Computed values

At the r2SCAN meta-GGA level, the (331) surface plane of L21 Pd₂MnIn shows a work function Φ of 4.2 eV.

According to r2SCAN meta-GGA, the (112̄0) surface plane of Ta₂Co₃Si in P6₃/mmc has a work function Φ of 4.4 eV.

At the r2SCAN meta-GGA level, the (221) surface of ZrGa2Al in P4/mmm shows a work function Φ of 4.1 eV.

At the r2SCAN+rVV10 level, the (0001) surface plane of Y₄Si₉ in P6̄ shows a work function Φ of 4.6 eV.

According to r2SCAN meta-GGA, the (101̄7) surface plane of Zr₂VRe₃ in R3̄m has a work function Φ of 3.7 eV.

According to r2SCAN+rVV10, the (101̄0) surface plane of Na₂Cd in P6₃/mmc has a work function Φ of 2.8 eV.

At the r2SCAN meta-GGA level, the (100) surface plane of B20 RhSi in P2₁3 shows a work function Φ of 4.5 eV.

According to r2SCAN meta-GGA, the (0001) surface plane of Hf₃C₂As₂ in P3̄m1 has a work function Φ of 5.2 eV.

At the r2SCAN meta-GGA level, the (111) surface of CrB-type YSi in Cmcm shows a work function Φ of 3.6 eV.

According to r2SCAN meta-GGA, the (310) surface plane of A15 Nb₃Pt has a work function Φ of 4.0 eV.

At the r2SCAN meta-GGA level, the (101̄0) surface plane of Ti₂Os in P3̄m1 shows a work function Φ of 3.4 eV.

According to r2SCAN meta-GGA, the (101̄3) surface plane of Mo₂Tc₂C₃ in P6₃/mmc has a work function Φ of 4.4 eV.

At the r2SCAN meta-GGA level, the (112) surface plane of TaW₂Mo₂ in I4/mmm shows a work function Φ of 4.1 eV.

According to r2SCAN meta-GGA, the (331) surface plane of D03 Ta₃W has a work function Φ of 4.3 eV.

According to r2SCAN meta-GGA, the (118) surface plane of Pt₄Si in I4₁/amd has a work function Φ of 5.4 eV.

According to r2SCAN+rVV10, the (11-20) surface of ThSi2 in P6/mmm has a work function Φ of 3.8 eV.

According to r2SCAN+rVV10, the (101̄0) surface plane of Li₃Ca₃RhPd₂ in P6̄2m has a work function Φ of 2.6 eV.

At the DFT-LDA level, the (112̄1) surface plane of LaNi₅ in P6/mmm shows a work function Φ of 4.2 eV. Experimentally, LaNi5 (phase not stated) has a work function of 3.47 eV (1200 to 1450 K, thermionic, at maximum emission current, thermionic emission).

At the r2SCAN meta-GGA level, the (011) surface plane of PtGa in Pnma shows a work function Φ of 4.4 eV.

According to DFT-LDA, the (010) surface plane of MAB phase Mo₂AlB₂ has a work function Φ of 4.3 eV.

According to r2SCAN meta-GGA, the (101̄1) surface plane of Lu₂ReRu₃ in P6₃/mmc has a work function Φ of 3.4 eV.

At the r2SCAN meta-GGA level, the (110) surface of B2 NiSi in Pm-3m (no spin) shows a work function Φ of 4.7 eV. As measured, NiSi (Pnma) has a work function of 4.82 eV.

According to r2SCAN meta-GGA, the (011) surface plane of YPd₄Cu₆Au₂ in Immm has a work function Φ of 4.6 eV.

At the r2SCAN meta-GGA level, the (110) surface plane of YHfN₂ in P4/mmm shows a work function Φ of 1.6 eV.

At the r2SCAN meta-GGA level, the (310) surface plane of half-Heusler MnAuSn shows a work function Φ of 4.4 eV.

According to r2SCAN meta-GGA, the (001) surface plane of HfBi in P4/nmm has a work function Φ of 4.1 eV.

According to r2SCAN meta-GGA, the (112) surface plane of LaCuSb₂ in P4/nmm has a work function Φ of 4.1 eV.

According to r2SCAN meta-GGA, the (011) surface plane of Ac₃SnS₂ in Pmma has a work function Φ of 3.0 eV.

According to r2SCAN meta-GGA, the (110) surface of Fe2Co in I4/mmm has a work function Φ of 4.9 eV.

At the r2SCAN meta-GGA level, the (101̄0) surface plane of Sc₂Hf₃B₂C₄ in P6₃/mmc shows a work function Φ of 3.5 eV.

At the r2SCAN meta-GGA level, the (110) surface plane of Zr₆Pd₂Au in I4/mmm shows a work function Φ of 3.8 eV.

At the r2SCAN meta-GGA level, the (110) surface plane of HfAu in Cmcm shows a work function Φ of 3.1 eV.